With PBEsol, we obtain for BaS3 (P-421m) (-3% biaxial strain in the (110) plane) a strain normal to the (110) plane of 1.363 %.
Calculations on rhodium(IV) oxide (P42/mnm) (-1.5% isotropic strain within the (110) plane) with PBEsol yield a strain normal to the (110) plane of 0.847 %.
Calculations on AlBN2 (P-4m2) (-2% isotropic strain within the (110) plane) with PBEsol yield a strain normal to the (110) plane of 1.810 %.
With PBEsol, we obtain for indium metal (I4/mmm) (+1% isotropic strain within the (110) plane) a strain normal to the (110) plane of -2.265 %.
With r2SCAN, we obtain for rock-salt sodium bromide (-1.5% isotropic strain within the (110) plane) (remark: doubtful) a strain normal to the (110) plane of 0.869 %.
Calculations on OsAl2 (I4/mmm) (+1% biaxial strain in the (110) plane) with PBEsol yield a strain normal to the (110) plane of -0.488 %.